First-principles data

| Formula | Space group | System | Functional | Remark | E_f [eV] |
|---|---|---|---|---|---|
| ordered ZnS0.5Se0.5 | Pm | neutral sulfur vacancy (site 4 of 4), 32-atom cell, from the pure elements | r2SCAN+D4 | doubtful: it includes the strain energy of another functional's geometry | 4.33 |
| La8Ge5Sb | I-4 | neutral lanthanum vacancy (9-fold site), 28-atom cell, from the pure elements | DFT (PBEsol) | - | 2.75 |